DFT-r2SCAN gives the (010) facet of Mg₁₆TcSb₇N₂₄ (space group Pm, No. 6) a surface energy of 1.39 J/m².
DFT-r2SCAN predicts that HfGe₄O₁₀ (space group C2/m, No. 12) has a net magnetic moment of 0.00 μB per atom.